Calculated properties

[r2SCAN+U] orthorhombic CrSnO(BO3) (Pnma): avg. Bader vol. (Cr) = 7.7 Å3, avg. Bader vol. (Sn) = 22.6 Å3, avg. Bader vol. (B) = 1.6 Å3, avg. Bader vol. (O) = 13.0 Å3
[r2SCAN+rVV10] monoclinic Cs3Tl2NpSe6 (C2/m): avg. Bader vol. (Cs) = 37.5 Å3, avg. Bader vol. (Tl) = 24.3 Å3, avg. Bader vol. (Np) = 20.6 Å3, avg. Bader vol. (Se) = 35.5 Å3
[r2SCAN] Mn2FeGeC (C2/m): avg. Bader vol. (Mn) = 10.6 Å3, avg. Bader vol. (Fe) = 11.1 Å3, avg. Bader vol. (Ge) = 19.1 Å3, avg. Bader vol. (C) = 9.9 Å3
[r2SCAN+rVV10] orthorhombic CsEr2Ag3Te5 (Cmcm): avg. Bader vol. (Cs) = 36.8 Å3, avg. Bader vol. (Ag) = 22.9 Å3, avg. Bader vol. (Er) = 17.0 Å3, avg. Bader vol. (Te) = 39.3 Å3
[r2SCAN] rhombohedral Y5Hf3N8 (R-3m): avg. Bader vol. (Y) = 12.8 Å3, avg. Bader vol. (Hf) = 11.4 Å3, avg. Bader vol. (N) = 14.3 Å3
[r2SCAN] tetragonal Ba2LaPd (P4/nmm): avg. Bader vol. (Ba) = 60.6 Å3, avg. Bader vol. (La) = 28.7 Å3, avg. Bader vol. (Pd) = 35.8 Å3
[r2SCAN+rVV10] monoclinic Sr8Rh2N (C2/m): avg. Bader vol. (Sr) = 33.9 Å3, avg. Bader vol. (Rh) = 51.0 Å3, avg. Bader vol. (N) = 23.5 Å3
[r2SCAN+U] tetragonal CuFeCrO4 (P4122): avg. Bader vol. (Cu) = 8.6 Å3, avg. Bader vol. (Fe) = 9.6 Å3, avg. Bader vol. (Cr) = 7.5 Å3, avg. Bader vol. (O) = 11.7 Å3
[r2SCAN] orthorhombic Mg3TiO2(BO3)2 (Pmc21): avg. Bader vol. (Mg) = 4.6 Å3, avg. Bader vol. (Ti) = 7.1 Å3, avg. Bader vol. (B) = 1.5 Å3, avg. Bader vol. (O) = 13.9 Å3
[r2SCAN] cubic PdRh2S4 (Fd-3m): avg. Bader vol. (Pd) = 19.8 Å3, avg. Bader vol. (Rh) = 13.8 Å3, avg. Bader vol. (S) = 18.5 Å3
[r2SCAN+rVV10] triclinic C16H12Ca3N2O16 (P-1): avg. Bader vol. (Ca) = 11.9 Å3, avg. Bader vol. (C) = 7.4 Å3, avg. Bader vol. (O) = 17.8 Å3, avg. Bader vol. (N) = 12.5 Å3, avg. Bader vol. (H) = 3.3 Å3
[r2SCAN] tetragonal Ti2CoNiIr2Al2 (P-4m2): avg. Bader vol. (Ti) = 8.8 Å3, avg. Bader vol. (Co) = 14.1 Å3, avg. Bader vol. (Ni) = 14.2 Å3, avg. Bader vol. (Ir) = 25.4 Å3, avg. Bader vol. (Al) = 5.6 Å3
[r2SCAN] monoclinic EuAg3P2S8 (C2/c): avg. Bader vol. (Ag) = 20.1 Å3, avg. Bader vol. (Eu) = 18.3 Å3, avg. Bader vol. (P) = 10.2 Å3, avg. Bader vol. (S) = 27.4 Å3
[r2SCAN] monoclinic Ti5WC5 (C2/m): avg. Bader vol. (Ti) = 9.7 Å3, avg. Bader vol. (W) = 11.3 Å3, avg. Bader vol. (C) = 12.3 Å3
[r2SCAN+U] trigonal RbMgPuCl6 (P-31c): avg. Bader vol. (Rb) = 29.5 Å3, avg. Bader vol. (Mg) = 5.6 Å3, avg. Bader vol. (Pu) = 20.7 Å3, avg. Bader vol. (Cl) = 35.1 Å3
[r2SCAN] tetragonal RuIr3 (I4/mmm): avg. Bader vol. (Ru) = 12.5 Å3, avg. Bader vol. (Ir) = 14.5 Å3
[r2SCAN] BaAg2SnGe (P4/nmm): avg. Bader vol. (Ba) = 26.8 Å3, avg. Bader vol. (Ag) = 23.0 Å3, avg. Bader vol. (Sn) = 27.6 Å3, avg. Bader vol. (Ge) = 23.4 Å3
[r2SCAN] PbBi6O4(PO4)4 (P-1): avg. Bader vol. (Pb) = 19.8 Å3, avg. Bader vol. (Bi) = 18.2 Å3, avg. Bader vol. (P) = 2.8 Å3, avg. Bader vol. (O) = 14.4 Å3
[r2SCAN] tetragonal ordered AlAs0.5P0.5 (P-4m2): avg. Bader vol. (Al) = 6.8 Å3, avg. Bader vol. (As) = 37.4 Å3, avg. Bader vol. (P) = 35.7 Å3
[r2SCAN+rVV10] trigonal TlBiMgBr6 (P-31c): avg. Bader vol. (Tl) = 32.8 Å3, avg. Bader vol. (Bi) = 22.1 Å3, avg. Bader vol. (Mg) = 6.0 Å3, avg. Bader vol. (Br) = 40.3 Å3
[r2SCAN+rVV10] monoclinic C6H16AuBF4N4 (C2/c): avg. Bader vol. (N) = 12.8 Å3, avg. Bader vol. (H) = 5.4 Å3, avg. Bader vol. (Au) = 26.8 Å3, avg. Bader vol. (B) = 1.0 Å3, avg. Bader vol. (C) = 8.3 Å3, avg. Bader vol. (F) = 15.7 Å3
[r2SCAN+rVV10] monoclinic V2MoTe6 (C2/m): avg. Bader vol. (V) = 11.3 Å3, avg. Bader vol. (Mo) = 16.5 Å3, avg. Bader vol. (Te) = 32.0 Å3
[r2SCAN] Cs2CdP2O7 (Pnma): avg. Bader vol. (Cs) = 37.1 Å3, avg. Bader vol. (Cd) = 16.4 Å3, avg. Bader vol. (P) = 2.9 Å3, avg. Bader vol. (O) = 17.6 Å3
[r2SCAN] monoclinic CaNb10O18 (Pc): avg. Bader vol. (Ca) = 13.2 Å3, avg. Bader vol. (Nb) = 10.9 Å3, avg. Bader vol. (O) = 12.7 Å3